crystal & space group & case & method & remark & surface energy γ [J/m^2] & lab value \\
\hline
phi-AgIn₂ & - & (100) face, 10.2 Å slab & HSE06 & doubtful: it includes the strain energy of another functional's geometry & 0.7 & - \\
CsMgBr₃ & P6₃/mmc & (10-10) face, 19.6 Å slab & LAK & doubtful: it includes the strain energy of another functional's geometry & 0.1 & - \\
BiGaTeO₆ & P312 & (11-20) face, 10.4 Å slab & HSE06 & - & 1.0 & - \\
Ag3Cu4 & I4/mmm & (100) surface, 7.1 Å film & GGA-PBEsol & - & 1.5 & - \\
Cr2O3 & Immm & (010) surface, 7.7 Å film & LDA+U & not the ground state; doubtful: it includes the strain energy of another functional's geometry & 1.5 & - \\
rutile-type CrO₂ & - & (100) face, 4.4 Å slab & PET-OMat-S (machine-learned potential) & - & 1.2 & - \\
LaGaAl3 & I4mm & (100) surface, 8.5 Å film & HSE06 & doubtful: it includes the strain energy of another functional's geometry & 0.9 & - \\
KGaH2 & Cmcm & (001) surface, 13.5 Å film & HSE06 & doubtful: it includes the strain energy of another functional's geometry & 0.6 & - \\
Ta₇Cr₆ & R-3m & (10-11) face, 4.2 Å slab & HSEsol & doubtful: it includes the strain energy of another functional's geometry & 3.5 & - \\
Nb₃N₂ & R-3c & (10-11) face, 8.7 Å slab & mBEEF & doubtful: it includes the strain energy of another functional's geometry & 2.2 & - \\
Ca₆Pt₅Au & Immm & (001) face, 22.0 Å slab & HSE06 & doubtful: it includes the strain energy of another functional's geometry & 0.8 & - \\
Au₃Cu₂ & C2/m & (001) face, 8.9 Å slab & optB88-vdW & doubtful: it includes the strain energy of another functional's geometry & 1.3 & Cu0.4Au0.6 (alloy): mean surface energy 0.91 J/m² (1123 K) \\